First-principles data

Calculations on a neutral indium vacancy defect (site 2 of 3) in In$_3$Al$_2$N$_3$As$_2$ (space group Cm) (30-atom cell, chemical potentials of the pure elements) with GAM (remark: doubtful: it includes the strain energy of another functional's geometry) yield an E$_{form}$ of 2.62 eV.
With HISS, we obtain for a (001)-oriented MgSnGe$_2$O$_6$ surface (space group C2/c) (d$_{slab}$ = 5.4 Å) a computed min. direct gap of 5.174 eV.
Calculations on CuCdBi (space group F$\bar{4}$3m) with r²SCAN yield a N(E) within ~0.4 eV of E$_F$ of 0.334 states/eV per atom.
Calculations on a silver-on-lead substitution in beta-LiPb (space group Pm$\bar{3}$m) (substitution level 1/16) with AM05 (remark: doubtful: it includes the strain energy of another functional's geometry) yield a substitution energy of 0.34 eV.
With TASK, we obtain for a selenium-on-tellurium substitution in Y$_{10}$In$_3$Te$_3$ (space group P$\bar{6}$2m) (substitution level 1/6) a N(E) within ~0.4 eV of E$_F$ of 0.565 states/eV per atom.
Calculations on VW$_4$Si$_{10}$ (space group Fmmm) with N12 yield a N(E) within ~0.4 eV of E$_F$ of 0.238 states/eV per atom.
With r2SCAN+SOC, we obtain for a cadmium-on-silicon substitution in Mn5Si3-type pentatitanium trisilicide (substitution level 1/12) (remark: doubtful: it includes the strain energy of another functional's geometry) a substitution energy of 2.92 eV.
Calculations on a (11$\bar{2}$0)-oriented Zr$_2$O surface (space group P$\bar{3}$m1) (d$_{slab}$ = 4.9 Å) with HSE12 (remark: doubtful: it includes the strain energy of another functional's geometry) yield a surface energy per unit area of 1.91 J m⁻².
With r²SCAN, we obtain for a lithium-on-calcium substitution in CaCu$_2$O$_3$ (space group Pmmn) (substitution level 1/8) a substitution energy of 2.93 eV.
With r2SCAN+rVV10, we obtain for a (100)-oriented Ga$_5$As$_2$Sb$_3$ surface (space group I$\bar{4}$m2) (d$_{slab}$ = 8.4 Å) a computed min. direct gap of 0.719 eV.
With PBEsol+SOC, we obtain for a manganese-on-cobalt substitution in TaCoCuAl (space group F$\bar{4}$3m) (substitution level 1/8) (remark: doubtful: the moment doesn't fit the electron count, so bands are partly filled on this k-mesh) a net spin magnetisation per cell of 1.395 μB, a largest on-site spin moment of 0.445 μB and a maximum absolute local orbital moment of 0.038 μB.
With HSE, we obtain for a silver-on-palladium substitution in A15 Ti$_3$Pd (substitution level 1/8) a substitution energy of 1.70 eV.